{"formula": "SrPb5Se6", "sg": "C2/m", "case": "at 1.5 GPa", "xc": "hybrid DFT (HSE06)", "min. optical phonon freq. at Γ (imag. as negative) [1/cm]": 47.96}
{"formula": "tetragonal Al₄NPAs₂", "sg": "P4̄2m, No. 111", "case": "+2% biaxial strain in the (001) plane, other dimensions held", "xc": "GFN1-xTB (tight binding)", "min. optical phonon freq. at Γ (imag. as negative) [1/cm]": 83.62}